First-principles data

bond scission of adsorbed CH3C(C)C(C)CH3 that gives CH3C(C)C(C)CH2* and H* on ruthenium (10-11) by rev-vdW-DF2 => TS C···H distance (bond cleavage) 1.52 Å, absolute value of the transition-state imaginary frequency, frozen slab 909 cm-1, net Bader charge of the adsorbate at the transition state -1.10 e, zero-point energy correction to the forward activation energy -0.14 eV
cubic HfN in #225, silicon diffusion by exchange with a vacancy, replacing hafnium, with a hafnium-site vacancy as its partner by r²SCAN => net Bader charge of the Si atom in the transition state 3.08 e, μ(Si) at the transition state 0.0 μ_B, V_rel (saddle point) 1.4 Å³, d_min(Si-N) at the TS 1.71 Å
aqueous oxidation of the Si-H bond of Si(NH2)3-H (a cluster model of hydrogen-rich nitride or polysilazane) by peracetic acid, stepwise oxidation mechanism, 3 additional explicit waters, etchant concentration 1 mol/L by LC-ωPBE-D3(BJ)/SMD//B3LYP-D4 (remark: this method missed its lab check; probably overstates the barrier, as another protonated group would leave first) => Gibbs free energy barrier at 25 °C (largest rise from the reactants or any preceding minimum) 69.3 kJ/mol, log10 of the Eyring rate constant per bond (s⁻¹) at 25 °C and 1 M etchant 0.6
aqueous half-reaction [CrO2F(OH)] + 2 H2O + 3 H⁺ + 3 e⁻ ⇌ [CrF(OH)2(H2O)3] by ωB97M-V/C-PCM//B3LYP-D4 with no outer waters (remark: the same calculation in ωB97M-V/SMD missed its lab check) => standard electrode potential vs SHE 1.45 V
oxygen vacancy (V_O) in the vicinity of the GeO2/Ge(001) interface, 0.8 Å on the Ge side of interface 2, site bonded to 2 Ge atoms by HISS (remark: one site in one model; one charge is only metastable; not converged with the cell's size; the same calculation in HSE06 missed its lab check) => defect level (0/-1) above E_V of germanium 1.12 eV, defect level (-1/-2) above E_V of germanium 1.24 eV
production of O2CH⁻ plus In(O2CH) by dissociative attachment of a free electron to vapor-phase In(O2CH)2 by B2GP-PLYP-D3(BJ)//ωB97X-D3(BJ) (remark: not checked against measurements) => thermochemical reaction threshold ΔE(0 K) -1.36 eV
Cl-covered Ge(001)-2×1, reaction P(SiH3)3(g) + Cl* → P(SiH3)2* + SiH3Cl(g) (exchange with a surface group; the two bonds swap partners) at a surface Ge atom, 2.56 nm² cell by rev-vdW-DF2//r²SCAN+rVV10 (remark: not checked against measurements) => forward reaction barrier from the adsorbed state 0.65 eV, TS energy vs. separated reactants 0.29 eV, barrier for the back reaction of the adsorbed products 0.69 eV, overall reaction barrier, maximum energy rise from any state to a subsequent state, including product desorption 0.65 eV
gaseous AlF2I, name: difluoroiodoaluminium by ωB97M-V without VV10//ωB97X-D3(BJ) (remark: not checked against measurements) => static isotropic electronic polarizability α_iso 8.16 Å³
amorphous Al2O3 with an orthorhombic Hf0.5Zr0.5O2(100) overlayer, O atom (bonded to 3 Al at 1.76 to 1.98 Å; 2.6 Å from the defect's centre; 2.0 Å into the amorphous Al2O3 from the interface) at interstitial H (charge +1; 1.5 Å into the amorphous Al2O3 from the interface) in a stack by HSE06 ΔSCF (remark: atoms' shifts narrowly missed their lab check; one small model of the interface; the alloy is an ordered stand-in; includes this model's interface dipole) => core-level O 1s binding-energy shift (relative to the mean line inside the orthorhombic Hf0.5Zr0.5O2 without the defect) 0.55 eV
gas-phase ligand exchange via proton transfer NbCl5 + CH3CH(CH3)OH → Nb(CH3CH(CH3)O)Cl4 + HCl by ωB97X-D3(BJ) => first reactant's reacting Nb–Cl bond length 2.30 Å, MBO of the reacting Nb–Cl bond in reactant 1 1.13, Hirshfeld charge q_Nb in reactant 1 0.74 e, internuclear distance of the reacting H–O bond in the second reactant 0.96 Å, Mayer bond order of the second reactant's reacting hydrogen–oxygen bond 0.98
bare Si(100), with buckled dimers (p(2×2)), F atom (bonded to C, and to Si of the surface) of intact adsorbed CH3F, coverage 0.85 per nm² by HSE06 ΔSCF on r²SCAN+rVV10 geometries (remark: not checked against measurements; less sure, as electrons probably drifted into a level that the hole pulls down) => chemical shift ΔE_b of the fluorine 1s binding energy relative to fluorine bonded to carbon in CH3F vapour -0.34 eV
ruthenium cluster containing 5 atoms, supported on titanium(0001), lowest-energy flat-lying configuration by GGA-PBEsol (remark: the program warned about an electronic state; the slab's magnetism may be an artefact) => minimum Ru-Ru interatomic distance in the cluster 2.73 Å, d_min(Ti_surf) 2.25 Å, μ_spin(cluster), Hirshfeld 0.0 μ_B, cluster/support interaction energy with the isolated cluster kept at its adsorbed geometry (positive for attraction) 30.89 eV
Cl on O's site in amorphous InGaZnO4 (cooled at 3 K/ps), at an O site originally bonded to Ga at 1.87 Å, Zn at 2.06 Å, In at 2.12 Å by HSE (remark: a learned potential made the glass; not checked against measurements; one site in one model) => energy of reaction of ½Cl2 with the oxygen vacancy of charge 0 to give a filled site of charge +1 (Fermi level at the bottom of the conduction band, negative if energetically favourable) -2.34 eV, energy of reaction of ½Cl2 with the oxygen vacancy of charge +2 to give a filled site of charge +1 (Fermi level at the bottom of the conduction band, negative if energetically favourable) -2.52 eV
Co65Al35 with an amorphous structure, melt-quenched, begun with parallel moments, atoms at rest, two spin channels in parallel by PBEsol + Kubo-Greenwood (remark: this method missed its lab check on glasses; spin mixing could raise it; one sample is partly crystalline; a learned potential made the glass) => residual dc resistivity 109 μΩ·cm
a-SiO2 slab with 4.1 surface OH per nm², bis(2,4-dimethylpentadienyl)ruthenium adsorbed on a full inhibitor layer of bis(dimethylamino)dimethylsilane (bound by SiMe2(NMe2)2 + H* → SiC4H12N* + C2H7N; 2.1 per nm²), less one molecule per cell,, 1.45 nm² surface unit cell, gas-phase pressure of 10 Pa by transition-state theory on optB88-vdW//r²SCAN+rVV10 (remark: not checked against measurements; one patch of a glass that a learned potential made; the reference layer relaxed to a lower form; the slab has a lower form; with estimated vibrations) => lg θ_eq for molecular adsorption at 250 °C, with no reactions considered -5.5
BHCl2 adsorbed on Mo(321) by optB88-vdW//rev-vdW-DF2 (remark: the same calculation in rev-vdW-DF2 missed its lab check on binding energies; some starts fell apart, so it may be short-lived) => Gibbs adsorption energy within the harmonic approximation at 200 °C and 10 Pa -1.12 eV, Gibbs adsorption energy within the harmonic approximation at 300 °C and 10 Pa -0.86 eV, Gibbs adsorption energy within the harmonic approximation at 400 °C and 10 Pa -0.60 eV
an isolated pair of neutral As and Zr atoms, lowest electronic state found, relative to the separate atoms by scalar-relativistic r²SCAN (remark: not checked against measurements) => interatomic potential at 0.3 Å 8395.3 eV, interatomic potential at 0.35 Å 5667.0 eV, interatomic potential at 0.4 Å 3918.6 eV, interatomic potential at 0.45 Å 2811.5 eV, interatomic potential at 0.5 Å 2086.2 eV, interatomic potential at 0.6 Å 1116.6 eV
gas-phase dissociative ionization e⁻ + IrCp(CO)(CNMe) → IrCp(CO) + CNMe⁺ + 2 e⁻, CNMe: methyl isocyanide by PBE0-D3(BJ)//ωB97X-D3(BJ) (remark: not checked against measurements; a ground state's spin is unsure) => thermochemical reaction threshold ΔE(0 K) 14.30 eV
a-In–Ga–Zn–O with cation ratio In:Ga:Zn = 4:1:1, O atom (bonded to 1 In, 2 Ga and 1 Zn; 2.67 Å from the defect) at an O vacancy holding two H (charge 0; as two H on metals; the missing O was bonded to 3 In and 1 Zn; nearest metals In at 2.1 Å, In at 2.1 Å, In at 2.1 Å, In at 3.3 Å and In at 3.8 Å) by r²SCAN (remark: not checked against measurements; a learned potential made the glass; includes a lasting rearrangement of the glass; with the core hole its sign may differ) => O 1s binding energy shift without final-state effects, relative to the O average in the defect-free film 0.21 eV, defect-induced initial-state shift in the O 1s binding energy of the same atom -0.35 eV
bare TiN(100) surface, C atom (bonded to 3 H and C) of intact adsorbed BuOH, adsorption density 0.86 nm⁻² by PBEsol ΔSCF on r²SCAN+rVV10 geometries (remark: its lab check passed, but had no case like this; the hole is probably overscreened in this small cell) => binding energy of the C 1s photoemission line (zero at the Fermi level, calibrated using one measured line) 286.06 eV
polar orthorhombic HfO2 (space group 29) with cation-site Ca at 3.12% and compensating O vacancies on 1.56% of the O sublattice, (111) epitaxial film, 0% biaxial strain, alloy modeled by one Hf31CaO63 SQS by r²SCAN (remark: not checked against measurements) => a-axis lattice parameter 5.250 Å, unit-cell edge b 5.036 Å, unit-cell dimension along the c axis 5.078 Å
SiH2 adsorbed at the bare (-111) face of monoclinic ZrO2, non-dissociative adsorption, θ = 0.75 nm⁻² by r²SCAN+rVV10 (remark: a bond of the surface opens) => shortest interfacial H-Zr bond, adsorbate H to substrate Zr 2.25 Å, shortest interfacial Si-O bond, adsorbate Si to substrate O 1.62 Å, largest adsorption-induced change in Si-H bond length -0.046 Å
cubic RuAl in #221, V_Al–He complex, He next to 7 Al and 7 Ru, one Ru atom moved from its own site to a site of Al, including the vacancy's formation, He taken from He gas, removed Al referred to the pure element by r²SCAN+rVV10 on rescaled r²SCAN geometries (remark: not checked against measurements) => solution energy E_sol excluding zero-point energy 5.60 eV, E_sol incl. r2SCAN ZPE 5.68 eV
reaction [Ga(OH)3–OSi(OH)3]⁻(aq) + H3PO4(aq) (Ga–O cleavage, Ga silicate cluster model), plus 3 explicit H2O, etchant conc. 1 M, route beginning with attachment of the incoming group to the metal by ωB97M-V/SMD//B3LYP-D4 (remark: this method missed its lab check; includes the metal's uptake of water; the metal may hold too few waters; forms with a further bridge, which can be much lower, were left out) => electronic energy change on forming the reactant complex from the isolated reactants -108.1 kJ/mol, electronic energy of the Ga–O bond-forming first transition state with respect to the separated reactants -85.1 kJ/mol, first-intermediate electronic energy (after the metal binds a new group other than water, before bond cleavage) referenced to the reactants at infinite separation -121.7 kJ/mol, electronic energy of the hydrogen-transfer transition state (TS2) referenced to the infinitely separated reactants -82.6 kJ/mol, electronic energy of IM2 (uncleaved, with a new non-water group attached to the metal) relative to the sum of the isolated reactant energies -101.5 kJ/mol, electronic energy of the product complex relative to the isolated reactants -102.0 kJ/mol
wurtzite AlN co-doped with Zn on 2.08% of cation sites and O on 2.08% of anion sites, stress-free, Al47ZnN47O SQS supercell, one configuration by r²SCAN => longitudinal wave velocity along the c axis at constant electric displacement 11.05 km/s
N vacancy near the Si3N4/polar-GaN interfaces, 5.3 Å into the amorphous Si3N4 from interface 2, the N face, (000-1), of GaN against Si3N4, total charge +2, reaction: H in the N vacancy → the vacancy + H on a nearby anion by HISS (remark: one path at one site in one model; a route with other bond changes is lower; not checked against measurements) => E_a (forward) 2.62 eV, E_a,rev 2.17 eV
aqueous half-reaction [VO2Cl(H2O)3] + H⁺ + e⁻ ⇌ [VOCl(OH)(H2O)2] + H2O by PBE0-D3(BJ)/SMD//B3LYP-D4 with 12 explicit outer waters (remark: the method's mean absolute error on like measurements is 0.19 V) => standard electrode potential vs SHE 1.32 V
gaseous O2CH, name: the neutral radical of the formato ligand by CCSD(T)//ωB97X-D3(BJ) (remark: not checked against measurements) => vertical ionization energy 12.03 eV, adiabatic ionization potential with rearrangement of the cation 7.42 eV, electron affinity at the fixed neutral geometry 3.27 eV, anion VDE 3.86 eV
gaseous SbEtCl2, name: dichloro(ethyl)antimony by ωB97M-V//ωB97X-D3(BJ) => energy change of the cation on relaxation from the neutral geometry -0.37 eV
amorphous In-Ga-Zn oxide (In:Ga:Zn = 2:2:1), Ga atom (bonded to 4 O; 2.29 Å from the defect) at interstitial H (charge -1; as a hydroxyl; nearest metals Ga at 2.3 Å, In at 2.6 Å, In at 2.7 Å, Ga at 2.7 Å and In at 2.9 Å) by HSE06 on r²SCAN geometries (remark: such values missed their lab check; a learned potential made the glass; the structure isn't a minimum in HSE06; metals trap two of the electrons, and in HSE06 such forms are almost never as stable as charge +1) => gallium-71 quadrupolar coupling C_Q -9.0 MHz
shorted capacitor of polar (Pca21) Hf0.5Zr0.5O2 (001) on W(110) and under Mo(110), 8 cation planes thick, ordered alloy, bcc W and bcc Mo strained to fit the film, abrupt single-domain model, polarization counted from cubic fluorite, polarized away from the top interface by r²SCAN+rVV10 (remark: not checked against measurements; sensitive to the k-mesh) => internal electric field along the film normal (positive along the polarization) 1.2 MV/cm
cubic CoSi in #198, random distribution of silicon vacancies, defect concentration 24% on the Si sublattice, 12.0 per 100 sites overall, FM starting configuration by GGA-PBEsol => approximate Co share of the projected DOS at the Fermi level 97 %, approximate Si share of the projected DOS at the Fermi level 3 %